{"compound": "NbRuCo4", "space_group": "F-43m, no. 216", "method": "LDA", "magnetic moment [μB/atom]": 0.6}
{"compound": "Co6PtNi2", "space_group": "P-3m1, no. 164", "method": "MN15-L", "magnetic moment [μB/atom]": 1.5}
{"compound": "CrMnF6", "space_group": "R-3, no. 148", "system": "on the lattice of CrNiF6", "method": "GGA-PBEsol", "magnetic moment [μB/atom]": 0.1}
{"compound": "PtPdNi5", "space_group": "Imm2, no. 44", "system": "on the lattice of CoPdNi5", "method": "GGA-PBEsol", "magnetic moment [μB/atom]": 0.5}